First-principles data

compound & system & functional & remark & result \\
\hline
low-density amorphous InGaZnO$_4$ (5.24 g/cm³) & O atom (bonded to 1 In, 1 Ga and 1 Zn; 3.01 Å from the defect) at an O vacancy holding two H (charge 0; as two H on metals; the missing O was bonded to 2 In and 1 Ga; nearest metals Ga at 1.8 Å, In at 2.3 Å, In at 2.4 Å, Ga at 3.2 Å and Ga at 3.4 Å) & r2SCAN & not checked against measurements; a learned potential made the glass; with the core hole its sign may differ & O 1s binding energy shift without final-state effects, relative to the O average in the defect-free film 0.35 eV; initial-state ΔBE(O 1s) vs. the same atom without the defect 0.48 eV \\
Si–N bond cleavage by F⁻ in the silicon nitride cluster model SiH(OH)$_2$-NHSiH$_3$ in aqueous solution & extra explicit waters: 3, etchant: 1 M, mechanism: associative & DLPNO-CCSD(T)/CBS//B3LYP-D4 plus ωB97M-V/SMD solvation & this method missed its lab check; in ωB97M-V/SMD it lies below a neighboring minimum, so is no barrier from that side & free energy of the third transition state (Si-N bond breaking with hydrogen transfer) with respect to the isolated reactants at 25 °C 55.1 kJ/mol \\